Calculated properties

## As dangling bond (backed by one Al, one Ga and one In) with added Cl near the interface of Al2O3 on As-terminated In0.5Ga0.5As(001), in In0.5Ga0.5As, 0.8 Å from the lower As-terminated In0.5Ga0.5As(001)/Al2O3 interface (no. 2)
HSE results
remark: one site in one model; the defect moves or rebonds away from this site; the site was built around H, so may be tight; a lower structure may be missing; the passivant doesn't stay bonded at the defect; not checked against measurements
E_b vs. free Cl atom (E_F = E_V of In0.5Ga0.5As, positive when bound): 1.77 eV

## Ge dangling bond (Ge_3≡Ge•) with added Cl near the HfO2/Ge(001) interface, interface 2 (lower Ge(001) face in contact with HfO2), 0.6 Å into the Ge
r²SCAN results
remark: one site in one model; the site was built around H, so may be tight; a lower structure may be missing; the passivant also bonds to other atoms; includes a wider rearrangement of the stack; not checked against measurements
binding energy of Cl relative to a free Cl atom (positive if bound), charge state 0 before and after binding: 3.75 eV
binding energy relative to an isolated Cl atom with the Fermi level at the Ge valence band maximum (positive = bound): 3.51 eV
E_b vs. free Cl atom (E_F at Ge midgap, positive if bound): 3.38 eV
energy gained on binding a free chlorine atom when the Fermi level lies at the conduction band minimum of germanium: 3.25 eV

## an O vacancy with added Cl near the interface of amorphous SiO2 on amorphous InGaZnO4, 2.2 Å into the amorphous InGaZnO4 from interface 1
r²SCAN results
remark: one site in one model; a lower structure may be missing; not checked against measurements
energy gain on capture of a free Cl atom (positive if bound), Fermi level at the a-InGaZnO4 valence band maximum: 2.42 eV
binding energy E_b referenced to an isolated Cl atom, positive for a bound state, for the Fermi level at the middle of the amorphous InGaZnO4 band gap: 3.17 eV
energy released on binding a free Cl atom, with the Fermi level at the conduction-band minimum of amorphous InGaZnO4: 3.93 eV

## V_O + Cl near the interface of a-Al2O3 on a-InGaZnO4, d_int = 0.6 Å (in a-Al2O3, from interface #1)
HSE results
remark: one site in one model; a lower structure may be missing; not checked against measurements
energy gain on capture of a free Cl atom (positive if bound), Fermi level at the a-InGaZnO4 valence band maximum: -0.73 eV
binding energy E_b referenced to an isolated Cl atom, positive for a bound state, for the Fermi level at the middle of the amorphous InGaZnO4 band gap: 0.58 eV
energy released on binding a free Cl atom, with the Fermi level at the conduction-band minimum of amorphous InGaZnO4: 1.89 eV

## Si dangling bond (backed by three Si) with added Cl near the interface of nitrided SiO2 on Si(001), distance from interface 1 into the Si: 1.4 Å
HSE results
remark: one site in one model; the site was built around H, so may be tight; a lower structure may be missing; not checked against measurements
binding energy of Cl relative to a free Cl atom (positive if bound), charge state 0 before and after binding: 3.78 eV
binding energy relative to an isolated Cl atom with the Fermi level at the Si valence band maximum (positive = bound): 3.78 eV
E_b vs. free Cl atom (E_F at Si midgap, positive if bound): 3.78 eV
energy gained on binding a free chlorine atom when the Fermi level lies at the conduction band minimum of silicon: 3.47 eV

## V_O + Cl near the interface of a-HfO2 on a-InGaZn4O7, d_int = 0.6 Å (in a-InGaZn4O7, from interface #1)
HSE results
remark: one site in one model; not checked against measurements
binding energy of Cl relative to a free Cl atom (positive if bound), charge state +1 before and after binding: 3.83 eV

## a Si dangling bond (backed by two Si and one O) with added Cl near the interface of HfO2 on Si(001), 0.6 Å into the Si from interface 2, the lower (001) face of Si against HfO2
HSE results
remark: one site in one model; the site was built around H, so may be tight; a lower structure may be missing; not checked against measurements
binding energy of Cl relative to a free Cl atom (positive if bound), charge state 0 before and after binding: 4.06 eV
binding energy relative to an isolated Cl atom with the Fermi level at the Si valence band maximum (positive = bound): 3.74 eV
E_b vs. free Cl atom (E_F at Si midgap, positive if bound): 4.06 eV
energy gained on binding a free chlorine atom when the Fermi level lies at the conduction band minimum of silicon: 3.93 eV

## oxygen vacancy after Cl addition in the near-interface region of Al2O3 (amorphous) on In2O3(001) (bixbyite), depth into In2O3 (bixbyite) from interface 1: 7.3 Å
HSE results
remark: one site in one model; not checked against measurements
binding energy of Cl relative to a free Cl atom (positive if bound), charge state +1 before and after binding: 2.75 eV
energy gained by binding a free Cl atom with the Fermi level at the top of the valence band of bixbyite In2O3: 0.09 eV
E_b vs. free Cl atom (E_F = E_v + E_g/2 in bixbyite In2O3, > 0 if bound): 1.40 eV
chlorine binding energy referenced to the isolated atom in the n-type limit (Fermi energy at the CBM of bixbyite In2O3, positive if favorable): 2.70 eV

## V_O + Cl near the interface of a-HfO2 on a-In2O3, d_int = 1.0 Å (in a-HfO2, from interface #1)
HISS results
remark: one site in one model; a lower structure may be missing; not checked against measurements
binding energy E_b referenced to an isolated Cl atom, positive for a bound state, for the Fermi level at the middle of the amorphous In2O3 band gap: 2.24 eV
energy released on binding a free Cl atom, with the Fermi level at the conduction-band minimum of amorphous In2O3: 3.72 eV

## O vacancy with added Cl near the interface of orthorhombic Hf0.5Zr0.5O2(100) on amorphous SiO2, depth into orthorhombic Hf0.5Zr0.5O2 from interface 1: 0.7 Å
HISS results
remark: one site in one model; not checked against measurements
binding energy of Cl relative to a free Cl atom (positive if bound), charge state +1 before and after binding: 3.20 eV
binding energy of Cl relative to a free Cl atom (positive if bound), charge state 0 before and after binding: 2.85 eV
binding energy (positive if bound) relative to a free Cl atom (Fermi level at the VBM of orthorhombic Hf0.5Zr0.5O2): -1.85 eV
binding energy (positive if bound) relative to a free Cl atom (Fermi level at mid-gap of orthorhombic Hf0.5Zr0.5O2): 1.38 eV
binding energy (positive if bound) relative to a free Cl atom (Fermi level at the CBM of orthorhombic Hf0.5Zr0.5O2): 3.01 eV

## a Si dangling bond (backed by three N) with added Cl near the interface of SiO2 on Si3N4, 6.8 Å into the amorphous Si3N4 from interface 1
r²SCAN results
remark: one site in one model; the site was built around H, so may be tight; a lower structure may be missing; not checked against measurements
binding energy of Cl relative to a free Cl atom (positive if bound), charge state +1 before and after binding: 0.60 eV
energy gain on capture of a free Cl atom (positive if bound), Fermi level at the a-Si3N4 valence band maximum: 0.82 eV
binding energy E_b referenced to an isolated Cl atom, positive for a bound state, for the Fermi level at the middle of the amorphous Si3N4 band gap: 2.60 eV
energy released on binding a free Cl atom, with the Fermi level at the conduction-band minimum of amorphous Si3N4: 2.88 eV

## In dangling bond (backed by two As and one O) with added Cl near the interface of HfO2 on In-terminated InAs(001), 0.2 Å into InAs from interface 1 (cation-terminated top (001) face of InAs, in contact with HfO2)
HISS results
remark: one site in one model; the site was built around H, so may be tight; a lower structure may be missing; the passivant also bonds to other atoms; not checked against measurements
binding energy of Cl relative to a free Cl atom (positive if bound), charge state 0 before and after binding: 3.44 eV
E_b vs. free Cl atom (E_F = E_V of InAs, positive when bound): 2.24 eV
Cl binding energy E_b (free-atom reference, positive if bound, E_F at InAs midgap): 2.52 eV
E_b vs. free Cl atom (E_F = E_c of InAs, > 0 if bound): 2.79 eV

## Si4O5N2 on Si(001), Si dangling bond (backed by three Si, a model of the Pb1 centre) with added Cl near the interface, 1.1 Å into the Si from interface 2
HSE results
remark: one site in one model; the site was built around H, so may be tight; a lower structure may be missing; not checked against measurements
binding energy of Cl relative to a free Cl atom (positive if bound), charge state 0 before and after binding: 2.57 eV
binding energy relative to an isolated Cl atom with the Fermi level at the Si valence band maximum (positive = bound): 2.44 eV
E_b vs. free Cl atom (E_F at Si midgap, positive if bound): 2.57 eV
energy gained on binding a free chlorine atom when the Fermi level lies at the conduction band minimum of silicon: 2.57 eV

## an O vacancy with added Cl near the interface of amorphous Al2O3 on amorphous In3GaZn2O8, 0.4 Å into the amorphous Al2O3 from interface 1
HISS results
remark: one site in one model; a lower structure may be missing; not checked against measurements
energy gain on capture of a free Cl atom (positive if bound), Fermi level at the a-In3GaZn2O8 valence band maximum: -0.52 eV
binding energy E_b referenced to an isolated Cl atom, positive for a bound state, for the Fermi level at the middle of the amorphous In3GaZn2O8 band gap: 1.07 eV
energy released on binding a free Cl atom, with the Fermi level at the conduction-band minimum of amorphous In3GaZn2O8: 2.67 eV

## Si dangling-bond defect (one Ge, one O and one Si neighbor) after Cl addition near the boundary between HfO2/SiO2 and Si0.75Ge0.25(001) strained to the Si lattice parameter, 0.6 Å deep in Si0.75Ge0.25, from interface 1 at its top (001) face bordering SiO2
r²SCAN results
remark: one site in one model; the site was built around H, so may be tight; a lower structure may be missing; not checked against measurements
binding energy of Cl relative to a free Cl atom (positive if bound), charge state 0 before and after binding: 3.94 eV
E_b vs. free Cl atom (E_F = E_V of Si0.75Ge0.25, positive when bound): 3.94 eV
Cl binding energy E_b (free-atom reference, positive if bound, E_F at Si0.75Ge0.25 midgap): 3.94 eV
E_b vs. free Cl atom (E_F = E_c of Si0.75Ge0.25, > 0 if bound): 3.94 eV

## V_O + Cl near the interface of a-Al2O3 on a-InGa3Zn2O8, d_int = 0.7 Å (in a-Al2O3, from interface #1)
HSE results
remark: one site in one model; a lower structure may be missing; not checked against measurements
energy gain on capture of a free Cl atom (positive if bound), Fermi level at the a-InGa3Zn2O8 valence band maximum: -0.38 eV
binding energy E_b referenced to an isolated Cl atom, positive for a bound state, for the Fermi level at the middle of the amorphous InGa3Zn2O8 band gap: 1.05 eV
energy released on binding a free Cl atom, with the Fermi level at the conduction-band minimum of amorphous InGa3Zn2O8: 2.48 eV